Relaxed structures from a DFT study of interstitial O near the interface of orthorhombic Hf0.5Zr0.5O2(100) on amorphous SiO2

They can include metastable forms and reference structures, such as a clean host or a free molecule. Learned potentials proposed many of the starting structures, and made any amorphous part.

A periodic cell (Hf50O349Si74Zr50), relaxed in HSE06:
523
Lattice="11.3553 11.343 0 -11.2586 11.343 0 0 0 25.8547" pbc="T T T"
O -1.614 7.963 -0.002
O -0.134 10.244 0.042
O -1.539 19.303 0.046
O 2.892 5.949 0.126
O 2.969 17.343 0.118
O -0.013 21.544 0.093
O 4.968 7.578 0.167
O -6.33 7.661 0.239
O 7.28 8.835 0.223
O -4.511 12.429 0.179
O 6.811 12.372 0.184
O 0.323 6.743 0.301
O -4.021 8.855 0.265
O 9.384 13.19 0.29
O -1.939 13.257 0.274
O 0.44 18.108 0.323
O 2.433 10.836 0.361
O -8.816 10.908 0.38
O -6.36 15.454 0.398
O 5.059 15.57 0.354
Zr -2.172 4.106 0.946
Hf 1.097 4.956 0.949
Hf 3.504 9.147 0.932
Hf -7.725 9.269 1.039
Zr -8.837 13.159 0.951
Zr -2.119 15.476 0.969
Hf 1.213 16.309 0.987
Zr 2.507 13.031 1.116
Zr -0.034 8.569 1.184
Zr 4.654 5.812 1.294
Zr -4.496 10.702 1.272
Zr 6.817 10.655 1.317
Hf 6.017 14.199 1.322
Zr 4.693 17.204 1.319
Zr 0.042 19.886 1.259
Hf -3.077 7.389 1.402
Hf -0.842 11.931 1.42
Hf 10.531 11.912 1.436
Hf -5.338 14.125 1.37
Hf -3.038 18.736 1.395
O -2.553 10.745 1.749
O -0.385 3.696 1.836
O 1.842 8.214 1.773
O 8.793 10.74 1.759
O -7.013 12.955 1.787
O 4.407 13.104 1.838
O -4.713 6.24 1.891
O -0.327 15.116 1.887
O -4.667 17.543 1.862
O 1.936 19.817 1.883
O 2.03 3.398 2.44
O -6.005 10.075 2.396
O -3.584 14.685 2.441
O 7.756 14.719 2.433
O 0.94 1.085 2.462
O 5.26 10.244 2.492
O 0.835 12.421 2.474
O 2.069 14.643 2.534
O -2.411 5.618 2.589
O 3.194 5.591 2.644
O -1.405 7.914 2.558
O 4.197 7.909 2.598
O 3.122 16.886 2.57
O -2.383 16.966 2.603
O -1.409 19.29 2.587
O -7.143 7.864 2.664
O -0.327 10.198 2.678
O 6.657 12.425 2.737
O -0.232 21.564 2.716
O 2.681 10.136 2.816
O -4.793 12.365 2.752
O 7.421 8.773 2.901
O 0.716 17.592 2.947
O 0.698 6.084 2.957
O -3.822 8.686 2.969
O 2.982 11.507 3.025
O -5.978 15.415 2.993
O 5.334 15.49 2.973
O -1.483 1.631 3.103
O -8.293 10.757 3.058
O -1.517 12.996 3.092
Zr 0.274 2.86 3.614
Zr 2.423 7.329 3.585
Zr -6.678 11.86 3.623
Zr 0.268 14.185 3.633
Zr 2.454 18.678 3.618
Zr -4.236 5.15 3.657
Zr -2.077 9.681 3.722
Zr 9.249 9.721 3.727
Zr 4.906 12.034 3.719
Zr -4.214 16.479 3.659
Hf 3.425 4.095 4.018
Hf -0.996 6.298 4.019
Hf -5.662 8.598 3.967
Hf 5.607 8.653 3.95
Hf -10.051 10.893 3.996
Hf 1.143 10.859 4.026
Hf -3.327 13.169 4.028
Hf 8.082 13.205 4.034
Hf 3.475 15.436 4.016
Hf -0.978 17.666 4.038
O -0.98 4.23 4.519
O -5.459 6.565 4.495
O 5.833 6.581 4.466
O 1.162 8.724 4.484
O -3.201 11.116 4.537
O -7.739 13.355 4.473
O -0.912 15.617 4.545
O 1.309 20.151 4.51
O 8.116 11.138 4.551
O 3.691 13.422 4.564
O 0.52 1.3 5.032
O -6.234 10.357 5.029
O 5.045 10.412 5.048
O 2.754 5.842 5.11
O -1.741 8.107 5.062
O 0.543 12.654 5.061
O -3.965 14.924 5.064
O 7.362 14.925 5.058
O 2.816 17.17 5.093
O -1.701 19.46 5.065
O 1.687 3.568 5.232
O -2.826 5.841 5.23
O 3.934 8.123 5.233
O 1.741 14.898 5.25
O -2.798 17.188 5.232
O -7.357 8.099 5.268
O -0.584 10.397 5.272
O 6.277 12.666 5.342
O -0.538 21.735 5.284
O -5.064 12.652 5.352
O 6.962 8.861 5.65
O 0.154 6.515 5.745
O -4.333 8.844 5.667
O -8.823 11.113 5.724
O 2.439 11.076 5.695
O -6.563 15.639 5.705
O 4.765 15.661 5.717
O 0.239 17.898 5.724
O -2.086 13.392 5.756
O 9.245 13.391 5.778
Zr -2.192 4.109 6.311
Zr 4.573 6.377 6.264
Zr 0.068 8.619 6.277
Zr -4.449 10.904 6.289
Zr 6.873 10.896 6.316
Zr 2.364 13.148 6.281
Zr -8.945 13.161 6.288
Zr -2.153 15.444 6.304
Zr 4.631 17.711 6.285
Zr 0.125 19.988 6.277
Hf -3.188 7.445 6.593
Hf -7.653 9.698 6.616
Hf 3.643 9.71 6.616
Hf -0.897 12.003 6.629
Hf 10.43 11.99 6.621
Hf -3.149 18.796 6.593
Hf 1.367 5.15 6.661
Hf -5.402 14.246 6.664
Hf 5.896 14.264 6.675
Hf 1.409 16.49 6.656
O -4.879 6.27 7.126
O 1.921 8.578 7.121
O -4.842 17.615 7.111
O 1.969 19.939 7.14
O -0.357 4.002 7.18
O -2.629 10.867 7.185
O 8.685 10.867 7.191
O -7.125 13.122 7.196
O 4.186 13.114 7.21
O -0.316 15.355 7.183
O 0.833 1.155 7.597
O -1.42 7.975 7.647
O 0.88 12.497 7.607
O -1.37 19.324 7.642
O 3.151 5.69 7.681
O -5.901 10.261 7.652
O 5.406 10.264 7.662
O -3.634 14.803 7.721
O 7.669 14.805 7.719
O 3.186 17.032 7.679
O -2.533 5.711 7.849
O -0.276 10.238 7.827
O -2.492 17.063 7.842
O -0.222 21.581 7.835
O 1.991 3.419 7.939
O -7.037 8.008 7.874
O 4.272 8.012 7.851
O 2.037 14.76 7.945
O -4.738 12.531 7.988
O 6.573 12.528 7.986
O 0.763 6.297 8.343
O -3.787 8.604 8.322
O 7.516 8.614 8.309
O 0.807 17.639 8.339
O -1.528 1.783 8.431
O -8.231 10.85 8.374
O 3.067 10.853 8.362
O -1.482 13.131 8.421
O -6.012 15.334 8.416
O 5.291 15.335 8.421
Zr -4.363 5.248 8.92
Zr 2.504 7.455 8.872
Zr -2.083 9.76 8.887
Zr 9.23 9.759 8.893
Zr -4.319 16.588 8.91
Zr 2.549 18.796 8.88
Zr 0.183 2.906 8.954
Zr -6.511 12.006 8.962
Zr 4.796 12.009 8.969
Zr 0.233 14.25 8.955
Hf 1.218 10.85 9.146
Hf -1.093 6.441 9.183
Hf -10.077 10.841 9.151
Hf -1.046 17.784 9.179
Hf 3.429 4.06 9.348
Hf -5.601 8.732 9.29
Hf 5.702 8.734 9.287
Hf -3.326 13.295 9.354
Hf 7.986 13.295 9.355
Hf 3.471 15.403 9.358
O 1.22 8.795 9.647
O -5.599 6.639 9.689
O 5.711 6.644 9.68
O 1.266 20.133 9.659
O -0.988 4.381 9.83
O -0.935 15.725 9.831
O -2.996 11.306 9.977
O 8.312 11.306 9.981
O -7.711 13.338 9.999
O 3.591 13.337 10.005
O 0.654 1.238 10.098
O 0.687 12.584 10.111
O 2.74 5.852 10.248
O -1.698 8.181 10.231
O -6.127 10.497 10.242
O -1.652 19.523 10.228
O 5.163 10.493 10.253
O 2.785 17.195 10.254
O -2.888 5.999 10.404
O -0.585 10.403 10.363
O -3.948 15.077 10.408
O 7.356 15.076 10.41
O -2.839 17.34 10.397
O -0.537 21.746 10.367
O 3.898 8.226 10.536
O 1.613 3.568 10.623
O -7.41 8.229 10.553
O -5.053 12.825 10.635
O 6.249 12.822 10.635
O 1.66 14.91 10.635
O -4.275 8.988 10.94
O 7.03 8.99 10.931
O 0.017 6.583 11.008
O -6.585 15.68 11.042
O 0.061 17.924 11.012
O -2.145 2.241 11.147
O -9.034 10.868 11.119
O 2.274 10.874 11.115
O -2.092 13.584 11.142
O 4.716 15.679 11.05
Zr 4.461 6.432 11.438
Zr 0.134 8.692 11.44
Zr 4.507 17.778 11.448
Zr 0.179 20.034 11.447
Zr -2.263 4.306 11.497
Zr -9.077 12.915 11.51
Zr 2.224 12.917 11.521
Zr -2.211 15.647 11.493
Zr -4.562 10.992 11.683
Zr 6.737 10.992 11.688
Hf -1.272 11.781 11.666
Hf 10.024 11.778 11.666
Hf 1.236 5.291 11.845
Hf -3.068 7.589 11.836
Hf -3.023 18.929 11.826
Hf 1.277 16.633 11.858
O 6.389 6.409 12.147
Hf -5.349 14.417 12.107
Hf 5.952 14.418 12.113
O -4.92 6.419 12.153
O 1.826 8.269 12.278
Hf -7.958 9.531 12.323
Hf 3.357 9.53 12.304
O 1.865 19.614 12.294
O -0.438 4.019 12.508
O -0.395 15.357 12.528
O 0.271 1.508 12.588
O -2.849 11.155 12.596
O 8.448 11.157 12.6
O 0.32 12.852 12.607
O 3.011 5.84 12.823
O 3.05 17.193 12.83
O -1.409 8.212 12.879
O -0.339 10.356 12.941
O -1.369 19.556 12.876
O -0.304 21.702 12.944
O -2.527 5.835 12.993
O -7.796 12.35 12.966
O 3.506 12.36 12.978
O -2.476 17.179 12.984
O -6.139 10.419 13.079
O 5.164 10.426 13.086
O -5.181 12.638 13.134
O 6.119 12.642 13.14
O -6.688 7.774 13.182
O 4.623 7.772 13.167
O -3.804 15.186 13.223
O 7.496 15.19 13.226
O 1.893 3.294 13.263
O 1.937 14.642 13.287
Si 0.281 2.892 13.397
Si 0.326 14.233 13.424
O -4.013 8.324 13.527
O 7.29 8.322 13.515
Si -5.196 7.279 13.567
Si 6.112 7.272 13.559
O -6.731 14.78 13.562
O 4.575 14.789 13.574
O 0.808 5.872 13.765
Si -6.471 11.873 13.779
Si 4.829 11.878 13.79
O 0.849 17.218 13.777
Si -0.961 9.302 14.019
Si -0.932 20.649 14.018
Si -3.499 5.189 14.145
Si -3.44 16.53 14.139
O -8.603 9.885 14.187
O 2.717 9.88 14.17
Si 2.283 6.141 14.314
Si 2.324 17.497 14.324
Si 3.163 3.523 14.377
Si 3.213 14.879 14.393
O -4.82 6.062 14.61
O -4.761 17.403 14.606
O -0.276 2.687 14.847
O 0.32 8.744 14.811
O 0.346 20.097 14.818
O -0.223 14.018 14.877
O -2.083 9.61 15.141
O 9.189 9.608 15.126
O 2.895 4.903 15.163
O 2.544 7.458 15.185
Si 1.888 8.945 15.173
O 2.946 16.263 15.172
O 2.569 18.813 15.201
Si 1.913 20.301 15.189
O -6.507 12.019 15.404
O 4.797 12.032 15.417
O -2.632 5.003 15.491
O -8.399 13.708 15.468
O 2.92 13.732 15.499
O -2.559 16.345 15.476
O -10.92 11.639 15.971
O 0.413 11.642 16.014
Si -0.248 1.777 16.178
Si -0.202 13.113 16.214
Si -7.168 13.173 16.363
Si 4.152 13.189 16.388
O -1.778 7.354 16.459
O -6.206 14.484 16.53
O -1.747 18.704 16.451
Si -2.066 8.945 16.633
O -1.753 12.921 16.617
O 9.556 12.952 16.585
O 5.129 14.488 16.561
Si -2.061 20.291 16.62
Si -1.903 5.77 16.73
O 1.807 9.555 16.69
Si -1.856 17.119 16.725
O 1.813 20.916 16.706
O -0.507 5.009 17.036
O -0.464 16.366 17.075
Si 0.567 21.85 17.148
Si 0.575 10.489 17.165
O 0.557 2.641 17.279
O 0.58 13.984 17.326
O -3.775 14.404 17.335
O -3.488 9.148 17.433
O 7.771 9.144 17.417
O -0.825 9.673 17.401
O 7.549 14.388 17.394
O -0.83 21.033 17.385
Si -5.238 14.912 17.749
Si 6.089 14.911 17.79
O -7.601 12.737 17.869
O 3.716 12.758 17.896
Si -2.567 13.511 17.877
Si 8.78 13.5 17.884
Si -0.203 3.812 18.097
O -2.671 5.557 18.118
Si -0.183 15.16 18.136
O -5.191 16.49 18.132
O -2.656 16.914 18.094
O 6.148 16.491 18.166
O 0.909 11.292 18.532
O -10.525 11.361 18.504
O -1.532 3.088 18.71
O 8.235 12.236 18.706
O -3.175 12.285 18.717
O -1.535 14.448 18.713
Si -4.184 8.906 18.904
Si 7.053 8.905 18.88
Si -3.964 5.796 19.02
O -5.725 14.085 19.046
Si -3.953 17.145 18.986
O 5.591 14.09 19.086
O 5.44 9.049 19.166
O -5.794 9.064 19.196
O 0.704 4.336 19.295
O -3.965 7.369 19.3
O 7.282 7.371 19.278
Si -7.031 13.184 19.339
Si 4.29 13.183 19.373
O 0.712 15.654 19.359
O 1.276 6.906 19.688
O 1.429 18.18 19.707
O -3.448 9.935 19.91
O 7.758 9.936 19.903
Si 0.345 10.952 20.008
Si 8.523 11.347 20.014
Si -2.781 11.397 20.001
O 0.711 20.665 19.956
Si 0.375 22.226 19.981
O 0.546 9.374 20.146
O -1.202 11.286 20.098
O -6.581 11.87 20.137
O 4.741 11.853 20.145
O 10.075 11.081 20.205
O -3.852 5.039 20.434
Si 1.171 5.432 20.35
O -8.159 8.682 20.446
O 3.077 8.717 20.424
O -7.987 13.997 20.38
O -3.821 16.386 20.396
Si 1.224 16.736 20.411
O 3.354 13.968 20.455
Si 1.547 8.222 20.596
Si -6.557 8.785 20.622
Si 4.684 8.779 20.598
Si 1.658 19.538 20.557
O 2.634 5.094 20.912
O 2.645 16.351 21.039
O -10.247 11.688 21.154
O 1.068 11.791 21.167
O -6.19 15.664 21.248
O 5.194 7.426 21.329
O -3.26 12.178 21.304
O 8.049 12.198 21.274
O 5.121 15.682 21.283
Si 3.547 3.887 21.43
O -6.024 7.446 21.359
Si 3.623 15.188 21.526
O 0.171 5.494 21.628
O -6.199 9.942 21.701
O 5.071 9.913 21.691
Si -6.568 11.502 21.717
Si 4.741 11.481 21.725
Si -4.676 15.937 21.684
Si 6.641 15.93 21.721
O 0.205 16.89 21.663
O 1.085 7.889 22.116
O 1.097 19.306 22.064
O -4.009 14.585 22.236
O 7.287 14.566 22.271
O -7.988 11.729 22.392
O 3.33 11.726 22.417
Si -4.014 12.994 22.435
Si 7.304 12.971 22.441
O -5.516 12.415 22.533
O 5.811 12.367 22.545
Si -9.564 11.928 22.582
Si 1.759 11.975 22.601
Si 0.447 6.565 22.818
O -4.732 17.103 22.808
Si 0.506 17.989 22.824
O -4.761 5.748 22.851
Si -5.782 7.007 22.9
Si 5.475 6.993 22.865
O 3.309 3.637 23.016
O 3.463 14.924 23.123
O 1.369 2.059 23.165
O 1.478 13.432 23.242
O 4.101 6.603 23.604
O 4.181 18.027 23.632
O -0.906 6.725 23.676
O 6.16 8.202 23.722
O -10.059 10.854 23.699
O 1.22 10.89 23.688
O -0.832 18.123 23.71
O 1.61 6.11 23.83
O -5.08 8.2 23.764
O 8.15 12.694 23.795
O -3.181 12.751 23.802
O 1.696 17.586 23.82
Si 2.471 2.807 24.132
Si 2.585 14.13 24.25
Si 2.836 6.841 24.608
Si 2.915 18.285 24.637
O -7.959 13.061 24.968
O 2.664 8.382 25.065
O 3.366 13.017 25.104
O 2.764 19.811 25.145
Si 5.9 8.641 25.236
Si -1.118 6.409 25.267
Si -5.39 8.676 25.256
Si -10.137 11.041 25.286
Si 1.12 11.084 25.273
Si 8.007 13.192 25.299
Si -3.327 13.274 25.295
Si -1.025 17.768 25.296
O 1.843 3.537 25.494
O -0.628 4.763 25.517
O -6.063 10.104 25.622
O 7.543 14.709 25.627
O 1.956 14.889 25.587
O -0.547 16.133 25.551
O 5.199 10.036 25.677
O -3.809 14.769 25.665
O 0.603 1.164 25.791
O -2.66 5.88 25.834
O 0.657 12.538 25.827
O -2.589 17.234 25.838
